Computed values

Task: estimate the HSE06 result for an Au interstitial (Au_i) in 4H-silicon carbide (#186) (4H polytype, charge 0, spin 1/2, about C1 symmetry, nucleus: C with 4 Si at 1.88 to 1.91 Å, 2.78 Å from the atom with the most spin) (remark: this charge is never the stable one).
Answer: ¹³C hyperfine A-tensor eigenvalue closest to zero 15.3 MHz, A(¹³C) principal value (second largest in magnitude) 15.6 MHz, ¹³C hyperfine principal value A_zz (largest in magnitude) 24.3 MHz and core-polarization contribution to the ¹³C isotropic hyperfine coupling constant -2.18 MHz

Task: estimate the HSE06 result for In at a substitutional site (InC) in cubic diamond (carbon) (charge +1, spin 1, about C3v symmetry, nucleus: C with 4 C at 1.48 to 1.56 Å, 1.48 Å from the atom with the most spin, mean of 3 alike).
Answer: ¹³C hyperfine A-tensor eigenvalue closest to zero -5.50 MHz, A(¹³C) principal value (second largest in magnitude) -8.64 MHz, ¹³C hyperfine principal value A_zz (largest in magnitude) -8.93 MHz and core-polarization contribution to the ¹³C isotropic hyperfine coupling constant -0.08 MHz